First-principles data

| crystal | symmetry | theory | E_f [eV per atom] |
|---|---|---|---|
| monoclinic Ti₂ZnCdLa₂O₉ | P2₁/c, No. 14 | DFT-HSE06 | -2.9 |